Calculated properties

According to PBEsol, CaZnLaAg in P4mm has a stiffness matrix element C33 of 68.97 GPa, a stiffness matrix element C44 of 29.39 GPa, a Drude plasma energy ħω_p averaged over directions of 3.747 eV, an ωp (basal plane) of 4.234 eV, an unscreened plasma frequency along c of 2.506 eV and a bulk resistivity × MFP, directional mean of 14.80 10⁻¹⁶ Ω m².
According to LDA, WCu₅ in R32 has a largest on-site spin moment of 0.000 μB.
According to r²SCAN, Co2PtPd in P4/mmm has a magnetization M of 1.25 μB/atom.
According to PET-MAD-S 1.6 (machine-learned potential), Ag₃TiF₇ in R3m has a bulk modulus B0 of 66 GPa.
According to PBEsol, RuPtGaAl in F-43m (remark: without LO-TO splitting) has a highest Γ-point phonon frequency of 297 1/cm.
At the LDA level, ScWN₃ in P2₁/m (remark: doubtful) shows a harmonic mean of the directional hole effective masses of 0.591 m_e.
At the rVV10 level, HfZr2S2Se2Te2 in Cm (-1.2% biaxial strain in the (001) plane) shows a mean density of states in a window of roughly ±0.2 eV centred on EF of 0.191 states/eV per atom, a strain energy per atom of 1.745 meV per atom and a mean in-plane stress σ∥ (positive = tensile) of -0.832 GPa.
According to OFR2, TaIrCu in Cmcm has an E_form of -0.42 eV atom⁻¹.
According to HSE06, CsRbCd₂P₂ in P4mm (under biaxial strain of -0.8% in the (001) plane) has an out-of-plane strain normal to (001) of 1.002 %.
At the r²SCAN level, HfZr₄Ag in P4/mmm shows a ρ_calc of 8.169 g/cm3, an average nearest-neighbor distance ⟨dNN⟩ of 3.103 Å, a cell parameter a of 3.193 Å, a cell length c of 12.99 Å and a mean Ag-site bond distance (CN = 12) of 3.084 Å.
At the PBEsol+DMFT level, γ-TiCu in P4/nmm shows a largest paramagnetic-state d-shell local moment at long times of 0.115 μB, a maximum short-time (τ = 0) d-shell moment of 1.667 μB and a quasiparticle mass enhancement factor m*/mb of 1.133.
According to HSE06, Ag2HgCl2Br2 in C2 has a volume per atom of 32.3 Å³/atom.